Computed values

crystal; space group; system; functional; remark; result
ordered Ba0.5Sr0.5ZrO3; #38; -; DFT-LDA; doubtful: it includes the strain energy of another functional's geometry; formation energy -3.68 eV atom⁻¹
ordered AlSe0.5S0.5; -; two-dimensional structure, biaxial in-plane strain ε = +2%; r2SCAN meta-GGA; -; calculated direct gap Eg,dir 2.959 eV
ScRuP; P-62m; +2% biaxial strain in the (0001) plane; PET-OMAD-S (machine-learned potential); -; cell volume per atom 14.9 Å³ per atom
ordered Ta0.25Nb0.75N; #5; C2 ordering, 44% unlike pairs; LDA (VWN); -; density of states within about 0.4 eV of the Fermi energy 0.116 states/eV per atom